Simulation summary

## AgGaSeS [Cc]
r2SCAN results
volumetric mass density: 5.19 g/cc
decomposition energy (negative if stable): 3 meV atom⁻¹
cohesive energy: 3.38 eV atom⁻¹

## orthorhombic bismuth titanate [Aea2, no. 41]
DD-r²SCANH with spin-orbit coupling results
lowest direct band-to-band transition energy minus band gap in DD-r2SCANH: 0.16 eV

## Ce2ThO6 [Immm]
r2SCAN results
volumetric mass density: 8.12 g/cc
decomposition energy (negative if stable): 7 meV atom⁻¹
cohesive energy: 7.31 eV atom⁻¹

## Nb$_2$Ba$_3$S$_7$ [I4/mmm, no. 139]
r2SCAN results
λ⟨ω²⟩ (r2SCAN, with any SOC correction): 150 meV²
ω$_{log}$ (r2SCAN, with any SOC correction): 17.1 meV
μ₀H_c(0 K): 0 mT